{"formula": "pristine Ru(0001) compared to a-HfO2 with a surface OH density of 6.7 per nm²", "case": "initial uptake of tetrakis(dimethylamido)hafnium after the inhibitor butylphosphonic acid (100 Pa; a full layer wherever it stays), precursor at 10 Pa", "xc": "transition-state theory on optB88-vdW//r2SCAN+rVV10 (no better than guessing on published processes)", "remark": "r2SCAN+rVV10 missed its lab check on sticking probabilities; first steps on ideal surfaces, not a film's selectivity; one patch of a glass that a learned potential made; this approach missed its lab check on selectivity; uptake on HfO2 is rough; uptake on Ru(0001) may be too low", "log10 of the uptake selectivity for Ru(0001) over HfO2 (ratio of rates) at 150 °C": -64.4, "log10 of the uptake selectivity for Ru(0001) over HfO2 (ratio of rates) at 250 °C": -51.9}